First-principles data

| Compound | Method | Remark | d_min(Al–Mo), adsorbate Al to surface Mo [angstrom] | d_min(H–Mo), adsorbate H to surface Mo [angstrom] | Longest intra-adsorbate Al-H bond length [angstrom] |
|---|---|---|---|---|---|
| adsorbed AlH3 on Mo(110) | rev-vdW-DF2 | some starts fell apart, so it may be short-lived | 2.68 | 1.82 | 1.85 |